According to HSE06, La on Al's site next to a vacancy of Al in wurtzite AlN (P63mc) (in the lowest form on its migration path) (remark: not checked against measurements) has an Ω_rel for q = -3 with E_F at the valence-band maximum of 20.0 Å3 and a relaxation volume at charge -3, Fermi level at the bottom of the conduction band of -1.0 Å3.
At the scalar-relativistic CCSD(T) level, an isolated pair of neutral Nb and Bi atoms (lowest electronic state found, relative to the separate atoms) (remark: not checked against measurements; lacks spin-orbit coupling, which matters here; less sure, as one determinant describes the pair poorly) shows a pair interaction energy at an interatomic distance of 1.5 Å of 41.47 eV.